Calculated properties

compound	symmetry	case	functional	volume [Å³ per atom]
WVSe4	P2_1/c	FM ordering	PBEsol	18.8